* K2MoO9P2 in C2/c: DFT-r2SCAN number of electrons in occupied 3p states per K atom 6.0, occupied K 3p band center relative to the valence band maximum -10.64 eV, number of electrons in occupied 4d states per Mo atom 3.4, occupied Mo 4d band center relative to the valence band maximum -3.93 eV, number of electrons in occupied 3p states per P atom 1.1, occupied P 3p band center relative to the valence band maximum -4.93 eV
* Pd14CuTe in Amm2: DFT-r2SCAN number of electrons in occupied 5p states per Te atom 3.7, Te 5p-band center vs. E_F (occupied states) -5.78 eV
* In2UBr4F2 in C2/m: r2SCAN+rVV10 number of electrons in occupied 5s states per In atom 1.9, occupied In 5s band center relative to the valence band maximum -2.84 eV, number of electrons in occupied 5p states per In atom 0.6, occupied In 5p band center relative to the valence band maximum -3.36 eV, number of electrons in occupied 6d states per U atom 1.5, occupied U 6d band center relative to the valence band maximum -4.58 eV
* SnCo2Y6 in Immm: DFT-r2SCAN number of electrons in occupied 5p states per Sn atom 3.2, Sn 5p-band center vs. E_F (occupied states) -2.29 eV
* BiAu5Ag6 in Cmmm: DFT-r2SCAN number of electrons in occupied 4d states per Ag atom 9.9, Ag 4d-band center vs. E_F (occupied states) -4.68 eV, number of electrons in occupied 5d states per Au atom 9.8, Au 5d-band center vs. E_F (occupied states) -4.33 eV, number of electrons in occupied 6s states per Bi atom 1.9, Bi 6s-band center vs. E_F (occupied states) -11.16 eV
* ordered Sc3As0.5P1.5 in P21/m: DFT-r2SCAN number of electrons in occupied 3d states per Sc atom 1.9, Sc 3d-band center vs. E_F (occupied states) -2.11 eV, number of electrons in occupied 4s states per As atom 1.6, As 4s-band center vs. E_F (occupied states) -11.27 eV, number of electrons in occupied 4p states per As atom 4.1, As 4p-band center vs. E_F (occupied states) -3.22 eV
* potassium silver carbonate in Ibca: DFT-r2SCAN number of electrons in occupied 2p states per O atom 4.8, occupied O 2p band center relative to the valence band maximum -3.75 eV
* CuMnIO6 in P42nm: DFT-r2SCAN number of electrons in occupied 3d states per Cu atom 9.2, occupied Cu 3d band center relative to the valence band maximum -2.63 eV, number of electrons in occupied 3d states per Mn atom 4.9, occupied Mn 3d band center relative to the valence band maximum -3.73 eV, number of electrons in occupied 5p states per I atom 1.5, occupied I 5p band center relative to the valence band maximum -8.24 eV
* U2CeLi6N6 in P-3: DFT-r2SCAN number of electrons in occupied 5f states per U atom 2.7, U 5f-band center vs. E_F (occupied states) -1.96 eV, number of electrons in occupied 2p states per N atom 4.1, N 2p-band center vs. E_F (occupied states) -3.77 eV
* ZnK2SiTe4 in I-42m: r2SCAN+rVV10 number of electrons in occupied 3p states per K atom 6.0, occupied K 3p band center relative to the valence band maximum -13.89 eV, number of electrons in occupied 3d states per Zn atom 10, occupied Zn 3d band center relative to the valence band maximum -6.48 eV, number of electrons in occupied 3p states per Si atom 2.5, number of electrons in occupied 5s states per Te atom 1.8
* PtCoTi in Cmcm: DFT-r2SCAN number of electrons in occupied 3d states per Ti atom 2.9, Ti 3d-band center vs. E_F (occupied states) -2.45 eV, number of electrons in occupied 3d states per Co atom 7.8, Co 3d-band center vs. E_F (occupied states) -2.19 eV, number of electrons in occupied 5d states per Pt atom 8.9, Pt 5d-band center vs. E_F (occupied states) -4.16 eV
* HgSiPH in P3m1: r2SCAN+rVV10 number of electrons in occupied 5d states per Hg atom 10, occupied Hg 5d band center relative to the valence band maximum -5.28 eV, number of electrons in occupied 3p states per Si atom 2.5, number of electrons in occupied 3p states per P atom 3.7, occupied P 3p band center relative to the valence band maximum -3.41 eV, number of electrons in occupied 1s states per H atom 1.1
* NbNpBa2O6 in C2/m: r2SCAN+U number of electrons in occupied 4d states per Nb atom 2.6, occupied Nb 4d band center relative to the valence band maximum -6.00 eV, number of electrons in occupied 2p states per O atom 4.9, occupied O 2p band center relative to the valence band maximum -4.58 eV
* AuTa4C2P in P-6m2: DFT-r2SCAN number of electrons in occupied 3p states per P atom 3.7, P 3p-band center vs. E_F (occupied states) -4.61 eV
* Nb5ZrBa3O12 in P4/nmm: DFT-r2SCAN number of electrons in occupied 2p states per O atom 5.0, O 2p-band center vs. E_F (occupied states) -5.66 eV
* C16H8O3 in P-1: r2SCAN+rVV10 number of electrons in occupied 2p states per C atom 2.7, occupied C 2p band center relative to the valence band maximum -4.92 eV, number of electrons in occupied 1s states per H atom 0.7, occupied H 1s band center relative to the valence band maximum -5.84 eV, number of electrons in occupied 2p states per O atom 4.4, occupied O 2p band center relative to the valence band maximum -4.40 eV
* C12H8Br2N2O2 in P21/c: r2SCAN+rVV10 number of electrons in occupied 2p states per N atom 2.2, occupied N 2p band center relative to the valence band maximum -7.27 eV, number of electrons in occupied 4p states per Br atom 5.0, occupied Br 4p band center relative to the valence band maximum -2.94 eV
* La8AgIn2 in Immm: DFT-r2SCAN number of electrons in occupied 5s states per In atom 1.1, In 5s-band center vs. E_F (occupied states) -5.39 eV, number of electrons in occupied 5p states per In atom 2.0, In 5p-band center vs. E_F (occupied states) -1.46 eV
* Ca3(AsO4)2 in R-3m: DFT-r2SCAN number of electrons in occupied 4s states per As atom 0.5, occupied As 4s band center relative to the valence band maximum -7.70 eV, number of electrons in occupied 4p states per As atom 1.2, occupied As 4p band center relative to the valence band maximum -4.27 eV, number of electrons in occupied 2p states per O atom 5.1, occupied O 2p band center relative to the valence band maximum -1.93 eV
* quadruple perovskite Mn4Cu3EuO12: r2SCAN+U number of electrons in occupied 5d states per Eu atom 1.1, Eu 5d-band center vs. E_F (occupied states) -4.44 eV, number of electrons in occupied 4f states per Eu atom 6.3, Eu 4f-band center vs. E_F (occupied states) -1.20 eV, number of electrons in occupied 3d states per Cu atom 9.2, Cu 3d-band center vs. E_F (occupied states) -4.20 eV
* VTi5Sb2 in P-4m2: DFT-r2SCAN number of electrons in occupied 5p states per Sb atom 3.8, Sb 5p-band center vs. E_F (occupied states) -4.18 eV
* La2Ni4PtAs3 in P-4m2: DFT-r2SCAN number of electrons in occupied 5d states per La atom 2.3, La 5d-band center vs. E_F (occupied states) -2.99 eV, number of electrons in occupied 4f states per La atom 0.2, La 4f-band center vs. E_F (occupied states) -2.04 eV, number of electrons in occupied 3d states per Ni atom 8.9, Ni 3d-band center vs. E_F (occupied states) -1.83 eV
* Ti4CoS8 in C2/m: DFT-r2SCAN number of electrons in occupied 3d states per Co atom 7.6, Co 3d-band center vs. E_F (occupied states) -2.11 eV, number of electrons in occupied 3d states per Ti atom 2.7, Ti 3d-band center vs. E_F (occupied states) -3.55 eV, number of electrons in occupied 3p states per S atom 4.6, S 3p-band center vs. E_F (occupied states) -3.83 eV
* YSe3 in C2: r2SCAN+rVV10 number of electrons in occupied 4d states per Y atom 1.8, number of electrons in occupied 4p states per Se atom 4.4, occupied Se 4p band center relative to the valence band maximum -2.47 eV
* LaCrGa5 in P4/mmm: DFT-r2SCAN number of electrons in occupied 4s states per Ga atom 1.2, Ga 4s-band center vs. E_F (occupied states) -5.97 eV, number of electrons in occupied 4p states per Ga atom 1.9, Ga 4p-band center vs. E_F (occupied states) -2.95 eV
* Al2Zn3Ag7 in P-1: DFT-r2SCAN number of electrons in occupied 4d states per Ag atom 9.8, Ag 4d-band center vs. E_F (occupied states) -5.29 eV, number of electrons in occupied 3d states per Zn atom 10, Zn 3d-band center vs. E_F (occupied states) -7.83 eV, number of electrons in occupied 3p states per Al atom 3.0, Al 3p-band center vs. E_F (occupied states) -3.50 eV
* CuPd5Ba12 in C2/m: r2SCAN+rVV10 number of electrons in occupied 5p states per Ba atom 6.0, Ba 5p-band center vs. E_F (occupied states) -14.35 eV, number of electrons in occupied 4d states per Pd atom 9.7, Pd 4d-band center vs. E_F (occupied states) -3.04 eV, number of electrons in occupied 3d states per Cu atom 9.9, Cu 3d-band center vs. E_F (occupied states) -3.13 eV
* MoLa6O12 in R-3: DFT-r2SCAN number of electrons in occupied 5d states per La atom 1.1, occupied La 5d band center relative to the valence band maximum -1.83 eV, number of electrons in occupied 4f states per La atom 0.2, occupied La 4f band center relative to the valence band maximum -0.88 eV, number of electrons in occupied 4d states per Mo atom 3.3, occupied Mo 4d band center relative to the valence band maximum -3.91 eV
* In8RhY2 in P4/mmm: DFT-r2SCAN number of electrons in occupied 4d states per Y atom 2.4, Y 4d-band center vs. E_F (occupied states) -2.33 eV, number of electrons in occupied 4d states per Rh atom 8.5, Rh 4d-band center vs. E_F (occupied states) -2.58 eV, number of electrons in occupied 5s states per In atom 1.1, In 5s-band center vs. E_F (occupied states) -5.82 eV
* V2Bi4O11 in P-1: DFT-r2SCAN number of electrons in occupied 6s states per Bi atom 1.8, occupied Bi 6s band center relative to the valence band maximum -8.03 eV, number of electrons in occupied 6p states per Bi atom 1.2, occupied Bi 6p band center relative to the valence band maximum -3.65 eV, number of electrons in occupied 3d states per V atom 2.9, occupied V 3d band center relative to the valence band maximum -3.69 eV
* Al4Ag3Ba2Ge in P-4m2: DFT-r2SCAN number of electrons in occupied 4s states per Ge atom 1.4, Ge 4s-band center vs. E_F (occupied states) -8.46 eV, number of electrons in occupied 4p states per Ge atom 3.1, Ge 4p-band center vs. E_F (occupied states) -3.11 eV
* Ba2PtBi5 in I4mm: r2SCAN+rVV10 number of electrons in occupied 5p states per Ba atom 6.0, Ba 5p-band center vs. E_F (occupied states) -13.83 eV, number of electrons in occupied 5d states per Pt atom 9.1, Pt 5d-band center vs. E_F (occupied states) -3.12 eV, number of electrons in occupied 6s states per Bi atom 1.9, Bi 6s-band center vs. E_F (occupied states) -10.81 eV